First-principles data

formula	space group	theory	remark	mixing energy relative to Cs$_{2}$InCrCl$_{6}$ and Cs$_{2}$InCrI$_{6}$ in the Fm$\bar{3}$m structure [meV per atom]
Cl$_{3}$CrCs$_{2}$I$_{3}$In	Fmm2	r2SCAN	doubtful: the cell and its end members may not have kept one structure	21.81
Cl$_{4}$CrCs$_{2}$I$_{2}$In	I4/mmm	MACE-MPA-0 (machine-learned potential)	doubtful: the cell and its end members may not have kept one structure	23.63